GaEt3 adsorbed on α-quartz SiO2(0001) with 9.7 geminal silanols per nm², coverage 0.70 per nm², intact by RPBE-D3//r2SCAN+rVV10 (remark: the same calculation in r2SCAN+rVV10 missed its lab check) -> ΔE_ads (negative means binding) -0.69 eV